Computed values

ZrNiAl-type AlPdY, relaxed using the r2SCAN functional by PBEsol + Boltzmann transport with a constant relaxation time (remark: the same calculation in r2SCAN missed its lab check on Hall coefficients for a constant mean free path; may not be converged; so anisotropic that a polycrystal's value can lie far from the mean) => low-field Hall coefficient R0 for H ∥ a at T = 295 K 2.30 ×10⁻¹⁰ m³/C, low-field ordinary Hall coefficient RH at 295 K for B ∥ c 1.40 ×10⁻¹⁰ m³/C, 295 K ordinary Hall coeff. (low field, avg. over directions, − for electrons, + for holes) 2.00 ×10⁻¹⁰ m³/C
CuSb3Ti5 (#193), relaxed using the r2SCAN functional by r2SCAN+SOC + Boltzmann transport with a constant mean free path (remark: the same calculation in r2SCAN missed its lab check; so anisotropic that a polycrystal's value can lie far from the mean) => low-field Hall coefficient R0 for H ∥ a at T = 295 K 6.04 ×10⁻¹⁰ m³/C, low-field ordinary Hall coefficient RH at 295 K for B ∥ c -14.0 ×10⁻¹⁰ m³/C, 295 K ordinary Hall coeff. (low field, avg. over directions, − for electrons, + for holes) -0.629 ×10⁻¹⁰ m³/C
LiLuSn (#186), relaxed using the r2SCAN functional by PBEsol + Boltzmann transport with a constant relaxation time (remark: the same calculation in r2SCAN missed its lab check on Hall coefficients for a constant mean free path; a component's sign depends on the scattering that is assumed) => low-field Hall coefficient R0 for H ∥ a at T = 295 K -1.98 ×10⁻¹⁰ m³/C, low-field ordinary Hall coefficient RH at 295 K for B ∥ c 8.99 ×10⁻¹⁰ m³/C, 295 K ordinary Hall coeff. (low field, avg. over directions, − for electrons, + for holes) 1.68 ×10⁻¹⁰ m³/C
AuGaZr (#187), relaxed using the r2SCAN functional by PBEsol + Boltzmann transport with a constant mean free path (remark: the same calculation in r2SCAN missed its lab check; the mean Hall coefficient's sign depends on the scattering that is assumed) => low-field Hall coefficient R0 for H ∥ a at T = 295 K -14.6 ×10⁻¹⁰ m³/C, low-field ordinary Hall coefficient RH at 295 K for B ∥ c 18.6 ×10⁻¹⁰ m³/C, 295 K ordinary Hall coeff. (low field, avg. over directions, − for electrons, + for holes) -3.51 ×10⁻¹⁰ m³/C
Bi2Te3-type In2Te3, relaxed using the r2SCAN functional by r2SCAN+SOC + Boltzmann transport with a constant mean free path (remark: the same calculation in r2SCAN missed its lab check; without dispersion, so weakly bound layers or chains may lie too far apart; so anisotropic that a polycrystal's value can lie far from the mean) => low-field Hall coefficient R0 for H ∥ a at T = 295 K -7.46 ×10⁻¹⁰ m³/C, low-field ordinary Hall coefficient RH at 295 K for B ∥ c -10.2 ×10⁻¹⁰ m³/C, 295 K ordinary Hall coeff. (low field, avg. over directions, − for electrons, + for holes) -8.35 ×10⁻¹⁰ m³/C
AlB2-type Si2Y, relaxed using the r2SCAN functional by LAK + Boltzmann transport with a constant mean free path (remark: the same calculation in r2SCAN missed its lab check; the lattice has imaginary phonons at 295 K in one or more functionals; the mean Hall coefficient's sign depends on the scattering that is assumed) => low-field Hall coefficient R0 for H ∥ a at T = 295 K 0.015 ×10⁻¹⁰ m³/C, low-field ordinary Hall coefficient RH at 295 K for B ∥ c 1.26 ×10⁻¹⁰ m³/C, 295 K ordinary Hall coeff. (low field, avg. over directions, − for electrons, + for holes) 0.431 ×10⁻¹⁰ m³/C
Mo3Te4 (R-3), r2SCAN structure by HSE06 + Boltzmann transport with a constant relaxation time (remark: the same calculation in r2SCAN missed its lab check on Hall coefficients for a constant mean free path; its Fermi surface is small, so slight doping could change this greatly; this method found a gap on its coarse mesh, which may be false; the mean Hall coefficient's sign depends on the scattering that is assumed) => low-field Hall coefficient R0 for H ∥ a at T = 295 K -48.1 ×10⁻¹⁰ m³/C, low-field ordinary Hall coefficient RH at 295 K for B ∥ c 15.8 ×10⁻¹⁰ m³/C, 295 K ordinary Hall coeff. (low field, avg. over directions, − for electrons, + for holes) -26.8 ×10⁻¹⁰ m³/C
Cd3Y (#63), DFT-r2SCAN optimised structure, c0 < a0 < b0 by PBEsol + Boltzmann transport with a constant relaxation time (remark: the same calculation in r2SCAN missed its lab check on Hall coefficients for a constant mean free path; the mean Hall coefficient's sign depends on the scattering that is assumed) => low-field Hall coefficient R0 for H ∥ a at T = 295 K -1.48 ×10⁻¹⁰ m³/C, normal Hall coefficient at 295 K (low field along b, negative for n-type conduction) -1.34 ×10⁻¹⁰ m³/C, low-field ordinary Hall coefficient RH at 295 K for B ∥ c 0.191 ×10⁻¹⁰ m³/C, 295 K ordinary Hall coeff. (low field, avg. over directions, − for electrons, + for holes) -0.876 ×10⁻¹⁰ m³/C